Computed values

HSE run on Pd3Ag2Sn (P2/m), indium replacing palladium (In_Pd) (next to 6 Ag, 4 Pd and 2 Sn), 1 of 12 replaced finished: D(E) averaged from about 0.4 eV below to about 0.4 eV above EF = 0.293 states/eV per atom
DFT-LDA run on Ti2ZnN (P63/mmc), Bi substituting for Zn, 1 in 8 finished: D(E) averaged from about 0.4 eV below to about 0.4 eV above EF = 0.497 states/eV per atom
mBEEF run on Sr2RhPd3In4 (C222), cadmium replacing indium (Cd_In) (site 2 of 3), 1 of 12 replaced finished: D(E) averaged from about 0.4 eV below to about 0.4 eV above EF = 0.483 states/eV per atom
HSE run on La3Cu4Zn7 (C2/m), neutral lanthanum vacancy (V_La) (site 1 of 2), 28 atoms per supercell finished: D(E) averaged from about 0.4 eV below to about 0.4 eV above EF = 0.442 states/eV per atom
DFT-LDA run on AgAl2Cu2 (P4/m) finished: D(E) averaged from about 0.4 eV below to about 0.4 eV above EF = 0.203 states/eV per atom
SCAN+rVV10 run on TiRhSi (Pnma) finished: D(E) averaged from about 0.4 eV below to about 0.4 eV above EF = 0.682 states/eV per atom
r²SCAN+rVV10 run on Ti3Ni4 (R-3), lutetium replacing titanium (Lu_Ti), 1 of 12 replaced finished: D(E) averaged from about 0.4 eV below to about 0.4 eV above EF = 0.748 states/eV per atom
HISS run on In5AsSb4 (C2/m), neutral antimony vacancy (V_Sb) (site 1 of 2), 30 atoms per supercell finished: D(E) averaged from about 0.4 eV below to about 0.4 eV above EF = 0.407 states/eV per atom
GGA-PBEsol run on MgV2O4 (P3m1), titanium replacing vanadium (Ti_V) (site 6 of 6), 1 of 12 replaced finished: D(E) averaged from about 0.4 eV below to about 0.4 eV above EF = 0.572 states/eV per atom, DOS spin polarization near EF = 68.90 %, total spin moment ms of the cell = 21.87 μ_B, largest on-site spin moment = 1.688 μ_B
GGA-PBEsol run on Pd2CuSn (Fm-3m) finished: D(E) averaged from about 0.4 eV below to about 0.4 eV above EF = 0.411 states/eV per atom
r²SCAN run on Ta2W3MoN6 (P3m1), neutral Mo vacancy, 48-atom cell finished: D(E) averaged from about 0.4 eV below to about 0.4 eV above EF = 0.454 states/eV per atom
HSE run on Ni3Ti-type TiPt3, gold replacing platinum (Au_Pt) (site 1 of 2), 1 of 24 replaced finished: D(E) averaged from about 0.4 eV below to about 0.4 eV above EF = 0.268 states/eV per atom